{"compound": "Os2RuP12", "space_group": "P-1", "method": "WC", "remark": "doubtful: it includes the strain energy of another functional's geometry", "energy of mixing from OsP4 and RuP4 in the P-1 structure [meV/atom]": 1.124}